Simulation summary

r2SCAN run on amorphous InGaZnO_x (In/Ga/Zn molar ratio 5/1/3), O atom (neighbours Ga at 1.86 Å (which has 4 O), In at 2.11 Å (5 O), In at 2.29 Å (5 O), In at 2.53 Å (6 O); 2.48 Å from the defect) at interstitial H (charge -1; as H on metal; nearest metals Zn at 1.7 Å, In at 1.9 Å, Zn at 2.5 Å, Ga at 2.9 Å and In at 3.2 Å) (remark: not checked against measurements; a learned potential made the glass; usually not the lowest form at this charge; without the cell's charged background, about 0.2 eV higher per unit of positive charge; with the core hole its sign may differ) finished: initial-state ΔBE(O 1s) vs. the O mean in the defect-free film = 0.26 eV, initial-state contribution to the O 1s binding energy shift, referenced to the same atom with no defect present = -0.71 eV
r2SCAN run on amorphous In-Ga-Zn oxide (In:Ga:Zn = 1:2:1), O atom (bonded to 2 In, 1 Ga and 1 Zn; 2.68 Å from the defect) at an O vacancy (charge 0; the missing O was bonded to 2 In and 1 Ga; nearest metals Zn at 1.5 Å, Ga at 1.8 Å, In at 2.2 Å, In at 2.4 Å and In at 3.7 Å) (remark: not checked against measurements; a learned potential made the glass; with the core hole its sign may differ) finished: initial-state ΔBE(O 1s) vs. the O mean in the defect-free film = -0.27 eV, initial-state contribution to the O 1s binding energy shift, referenced to the same atom with no defect present = 0.18 eV
r2SCAN run on amorphous Ga-Zn oxide (Ga:Zn = 1:1), O atom (bonded to 2 Ga and 1 Zn; 3.32 Å from the defect) at an O vacancy holding two H (charge 0; as two H on metals; the missing O was bonded to 1 Ga and 2 Zn; nearest metals Ga at 1.8 Å, Zn at 2.0 Å, Zn at 2.1 Å, Zn at 2.8 Å and Zn at 3.7 Å) (remark: not checked against measurements; a learned potential made the glass; with the core hole its sign may differ) finished: initial-state ΔBE(O 1s) vs. the O mean in the defect-free film = -0.68 eV, initial-state contribution to the O 1s binding energy shift, referenced to the same atom with no defect present = 0.12 eV
r2SCAN run on amorphous ternary oxide containing gallium and zinc in a mole ratio of 2 to 1, O atom (bonded to 2 Ga and 1 Zn; 2.78 Å from the defect) at an O vacancy (charge 0; the missing O was bonded to 2 Ga and 1 Zn; nearest metals Ga at 1.5 Å, Ga at 1.7 Å, Zn at 2.6 Å, Zn at 3.2 Å and Ga at 3.6 Å) (remark: not checked against measurements; a learned potential made the glass; with the core hole its sign may differ) finished: initial-state ΔBE(O 1s) vs. the O mean in the defect-free film = -0.01 eV, initial-state contribution to the O 1s binding energy shift, referenced to the same atom with no defect present = -0.04 eV
r2SCAN run on amorphous ternary oxide containing indium and zinc in a mole ratio of 1 to 2, O atom (bonded to 1 In and 3 Zn; 2.74 Å from the defect) at interstitial H (charge -1; as a hydroxyl; nearest metals Zn at 2.3 Å, Zn at 2.4 Å, In at 2.8 Å, Zn at 3.0 Å and In at 3.0 Å) (remark: not checked against measurements; a learned potential made the glass; it may ionize in a larger cell; metals trap two of the electrons, and in HSE06 such forms are almost never as stable as charge +1; without the cell's charged background, about 0.2 eV higher per unit of positive charge; with the core hole its sign may differ) finished: initial-state ΔBE(O 1s) vs. the O mean in the defect-free film = -0.20 eV, initial-state contribution to the O 1s binding energy shift, referenced to the same atom with no defect present = -0.22 eV
r2SCAN run on amorphous In-Ga-Zn oxide (In:Ga:Zn = 2:3:1), O atom (bonded to 1 In, 1 Ga and 1 Zn; 2.83 Å from the defect) at interstitial H (charge -1; as H on metal; nearest metals Ga at 1.7 Å, Zn at 1.7 Å, Ga at 2.5 Å, In at 3.5 Å and In at 3.6 Å) (remark: not checked against measurements; a learned potential made the glass; usually not the lowest form at this charge; includes a lasting rearrangement of the glass; without the cell's charged background, about 0.2 eV higher per unit of positive charge; with the core hole its sign may differ) finished: initial-state ΔBE(O 1s) vs. the O mean in the defect-free film = -0.04 eV, initial-state contribution to the O 1s binding energy shift, referenced to the same atom with no defect present = 0.05 eV
r2SCAN run on amorphous InGaZnO_x (In/Ga/Zn molar ratio 1/3/2), O atom (neighbours Ga at 1.85 Å (which has 4 O), Zn at 1.93 Å (4 O), In at 2.12 Å (4 O); 2.63 Å from the defect) at an O vacancy (charge +2; the missing O was bonded to 2 Ga; nearest metals Ga at 1.6 Å, Ga at 2.7 Å, Zn at 2.8 Å, Ga at 3.1 Å and In at 3.5 Å) (remark: not checked against measurements; a learned potential made the glass; includes a lasting rearrangement of the glass; without the cell's charged background, about 0.2 eV higher per unit of positive charge; with the core hole its sign may differ) finished: initial-state ΔBE(O 1s) vs. the O mean in the defect-free film = 0.18 eV, initial-state contribution to the O 1s binding energy shift, referenced to the same atom with no defect present = 0.51 eV
r2SCAN run on amorphous ternary oxide containing indium and zinc in a mole ratio of 1 to 5, O atom (neighbours Zn at 1.96 Å (which has 4 O), Zn at 1.97 Å (4 O), Zn at 2.09 Å (5 O), In at 2.10 Å (5 O)), defect-free, quenched sample 4 (remark: not checked against measurements; a learned potential made the glass) finished: initial-state ΔBE(O 1s) vs. the O mean in the defect-free film = -0.41 eV
r2SCAN run on amorphous ternary oxide containing indium and gallium in a mole ratio of 1 to 1, O atom (bonded to 2 In and 1 Ga; to 2 In and 2 Ga without the defect; 1.68 Å from the defect) at interstitial H (charge +1; as a hydroxyl; nearest metals Ga at 2.5 Å, In at 2.7 Å, In at 2.7 Å, Ga at 2.8 Å and In at 3.1 Å) (remark: not checked against measurements; a learned potential made the glass; without the cell's charged background, about 0.2 eV higher per unit of positive charge; with the core hole its sign may differ) finished: initial-state ΔBE(O 1s) vs. the O mean in the defect-free film = -0.36 eV, initial-state contribution to the O 1s binding energy shift, referenced to the same atom with no defect present = 0.04 eV
r2SCAN run on amorphous ternary oxide containing indium and zinc in a mole ratio of 1 to 3, O atom (bonded to 1 In and 3 Zn; 3.91 Å from the defect) at interstitial H (charge -1; as H on metal; nearest metals Zn at 1.6 Å, Zn at 2.4 Å, Zn at 2.4 Å, Zn at 2.7 Å and Zn at 3.2 Å) (remark: not checked against measurements; a learned potential made the glass; usually not the lowest form at this charge; includes a lasting rearrangement of the glass; without the cell's charged background, about 0.2 eV higher per unit of positive charge; with the core hole its sign may differ) finished: initial-state ΔBE(O 1s) vs. the O mean in the defect-free film = 0.23 eV, initial-state contribution to the O 1s binding energy shift, referenced to the same atom with no defect present = 0.02 eV
r2SCAN run on amorphous ternary oxide containing indium and gallium in a mole ratio of 2 to 1, O atom (bonded to 1 In and 2 Ga; 3.26 Å from the defect) at an O vacancy (charge 0; the missing O was bonded to 2 In and 1 Ga; nearest metals Ga at 1.6 Å, In at 2.0 Å, In at 2.6 Å, In at 3.1 Å and In at 3.4 Å) (remark: not checked against measurements; a learned potential made the glass; with the core hole its sign may differ) finished: initial-state ΔBE(O 1s) vs. the O mean in the defect-free film = 0.09 eV, initial-state contribution to the O 1s binding energy shift, referenced to the same atom with no defect present = -0.18 eV
r2SCAN run on amorphous InGaZnO_x (In/Ga/Zn molar ratio 3/1/1), O atom (bonded to 4 In; 3.16 Å from the defect) at interstitial H (charge -1; as H on metal; nearest metals Zn at 1.9 Å, In at 1.9 Å, In at 2.1 Å, In at 3.1 Å and In at 3.2 Å) (remark: not checked against measurements; a learned potential made the glass; usually not the lowest form at this charge; includes a lasting rearrangement of the glass; without the cell's charged background, about 0.2 eV higher per unit of positive charge; with the core hole its sign may differ) finished: initial-state ΔBE(O 1s) vs. the O mean in the defect-free film = -0.28 eV, initial-state contribution to the O 1s binding energy shift, referenced to the same atom with no defect present = 0.05 eV
r2SCAN run on amorphous InGaZnO_x (In/Ga/Zn molar ratio 1/1/4), O atom (bonded to 2 In and 2 Zn; 2.96 Å from the defect) at interstitial H (charge +1; as a hydroxyl; nearest metals Zn at 2.4 Å, Ga at 2.4 Å, Zn at 2.6 Å, In at 2.7 Å and Ga at 2.8 Å) (remark: not checked against measurements; a learned potential made the glass; includes a lasting rearrangement of the glass; without the cell's charged background, about 0.2 eV higher per unit of positive charge; with the core hole its sign may differ) finished: initial-state ΔBE(O 1s) vs. the O mean in the defect-free film = 0.48 eV, initial-state contribution to the O 1s binding energy shift, referenced to the same atom with no defect present = 0.21 eV
r2SCAN run on amorphous Ga2O3, O atom (bonded to 3 Ga; 3.68 Å from the defect) (the higher in shift of 2 such) at an O vacancy (charge 0; the missing O was bonded to 4 Ga; nearest metals Ga at 2.0 Å, Ga at 2.1 Å, Ga at 2.3 Å, Ga at 2.3 Å and Ga at 3.1 Å) (remark: not checked against measurements; a learned potential made the glass; with the core hole its sign may differ) finished: initial-state ΔBE(O 1s) vs. the O mean in the defect-free film = -0.28 eV, initial-state contribution to the O 1s binding energy shift, referenced to the same atom with no defect present = 0.06 eV
r2SCAN run on amorphous InGaZnO_x (In/Ga/Zn molar ratio 2/1/3), O atom (bonded to 2 In and 1 Zn; 3.58 Å from the defect) at an O vacancy (charge 0; the missing O was bonded to 2 In and 1 Zn; nearest metals In at 1.7 Å, In at 2.2 Å, Zn at 2.4 Å, In at 3.0 Å and In at 3.1 Å) (remark: not checked against measurements; a learned potential made the glass; with the core hole its sign may differ) finished: initial-state ΔBE(O 1s) vs. the O mean in the defect-free film = -0.50 eV, initial-state contribution to the O 1s binding energy shift, referenced to the same atom with no defect present = 0.01 eV
r2SCAN run on amorphous In-Ga oxide (In:Ga = 3:1), O atom (bonded to 3 In and 1 Ga; 2.80 Å from the defect) at an O vacancy (charge 0; the missing O was bonded to 3 In and 1 Ga; nearest metals In at 1.5 Å, In at 2.4 Å, Ga at 2.5 Å, In at 2.6 Å and In at 2.8 Å) (remark: not checked against measurements; a learned potential made the glass; it may ionize in a larger cell; includes a lasting rearrangement of the glass; with the core hole its sign may differ) finished: initial-state ΔBE(O 1s) vs. the O mean in the defect-free film = 0.65 eV, initial-state contribution to the O 1s binding energy shift, referenced to the same atom with no defect present = 0.19 eV